## Co₂LuY₃Mg₃ [Pm]
PBEsol results
density of electronic states g(E) within roughly 0.4 eV on either side of the Fermi level: 0.914 states/eV per atom
energy of mixing ΔE_mix (reference states: Mg₃Y₄Co₂ and Mg₃Lu₄Co₂, both in space group P2/m): -0.527 meV per atom